Computed values

* Co₂CsF₇ [P4/mmm]: r2SCAN+U mass per unit volume 4.17 g/cm^3, formation energy with respect to competing phases 15 meV per atom
* sodium tetrafluoroberyllate [Fd-3m]: DFT-HSE06 calculated Eg (direct) 9.46 eV